Simulation summary

crystal  symmetry  method  remark  total magnetic moment per atom [μB/atom]
Mg2MnHgTe4  P3m1, trigonal  WC  not the ground state  0.62